{"compound": "gamma-indium monoselenide", "space_group": "#160", "system": "As interstitial defect", "method": "r2SCAN+rVV10", "d_min(As–Se), q = +1 [Å]": 2.47, "d_min(As–In), q = 0 [Å]": 2.54, "d_min(As–In), q = -1 [Å]": 2.52}